compound & symmetry & functional & result \\
\hline
orthorhombic Mn₂Pt₃Cu₃ & No. 47 & r²SCAN & electric field gradient V_zz at Mn 2.22 ×10²¹ V/m²; quadrupole asymmetry parameter for manganese 0.51; unsigned quadrupole coupling constant (QCC) of Mn 17.7 MHz; frequency of the uppermost Mn NQR line 5.08 MHz \\
monoclinic Rb₂NdBiS₄ & No. 10 & r²SCAN+rVV10 & effective mass of electrons 0.46 m_e \\
tetragonal Zr₄PtAl & No. 97 & r²SCAN & unsigned quadrupole coupling constant (QCC) of Al 5.87 MHz; frequency of the uppermost Al NQR line 1.76 MHz \\
Mg6PtAg & R-3m & r²SCAN & mean atomic volume 18 Å³ per atom \\
orthorhombic ZrTiC & No. 59 & r²SCAN & n(Zr 4d) per atom summed over filled states 3.0; E_F-referenced center of mass of the occupied Zr 4d partial DOS -1.83 eV; n(Ti 3d) per atom summed over filled states 2.7; E_F-referenced center of mass of the occupied Ti 3d partial DOS -2.29 eV; n(C 2p) per atom summed over filled states 3.3; E_F-referenced center of mass of the occupied C 2p partial DOS -3.35 eV \\
monoclinic K₂PbMgCl₆ & No. 14 & r²SCAN+rVV10 & electric field gradient V_zz at Mg 0.195 ×10²¹ V/m²; quadrupole asymmetry parameter for magnesium 0.65; unsigned quadrupole coupling constant (QCC) of Mg 0.940 MHz; frequency of the uppermost Mg NQR line 0.264 MHz \\
Yb4MgPd & F-43m & r²SCAN & ΔE_f -0.4 eV/atom \\
orthorhombic ScRhGe & No. 62 & r²SCAN & n(Ge 4p) per atom summed over filled states 3.1; E_F-referenced center of mass of the occupied Ge 4p partial DOS -3.40 eV \\
trigonal SrPbMnBr₆ & No. 163 & HSE & computed minimum direct energy gap 4.06 eV; bandgap calculated with spin–orbit coupling (SOC) 3.26 eV \\
TmBi2O4I & P4/mmm & r²SCAN & modulus of elasticity in shear 43.4 GPa; Young's modulus 109 GPa; Poisson ratio 0.26; theoretical density 8.88 g/cm^3; bulk modulus 68.4 GPa; universal anisotropic index 1.3 \\
orthorhombic Be₃WN₄ & No. 31 & r²SCAN & mean atomic volume 9 Å³ per atom \\
Y5In3S & P63/mcm & r²SCAN & ΔE_f -1.0 eV/atom \\
monoclinic CsAuAsS₃ & No. 12 & r²SCAN+rVV10 & avg. Bader vol. (Cs) 35.9 Å^3; avg. Bader vol. (Au) 28.9 Å^3; avg. Bader vol. (As) 15.5 Å^3; avg. Bader vol. (S) 29.6 Å^3 \\
Na7Ga2P5 & P21/m & r²SCAN & computed minimum direct energy gap 1.25 eV \\
tetragonal Hf₂Ru₅GaSi₂ & No. 127 & r²SCAN & partial DOS of Hf 5d states at E_F per eV and Hf atom 0.25; partial DOS of Ru 4d states at E_F per eV and Ru atom 0.37; partial DOS of Ga 4s states at E_F per eV and Ga atom 0.010; partial DOS of Ga 4p states at E_F per eV and Ga atom 0.092; partial DOS of Si 3p states at E_F per eV and Si atom 0.089 \\
gamma-BaP₂O₆ & - & HSE & computed minimum direct energy gap 7.55 eV; bandgap calculated with spin–orbit coupling (SOC) 7.55 eV \\